First-principles data

Within DFT (PBEsol), ScInN2 [Pmn21] (+2.4% uniaxial strain along [001], other dimensions held) (remark: without LO-TO splitting) is found to have a highest optical phonon frequency at Γ of 604 cm^-1. ordered Ge0.375Si0.625 [P3m1] was studied in Tersoff (force field) (remark: without LO-TO splitting), where its highest optical phonon frequency at Γ equals 511 cm^-1.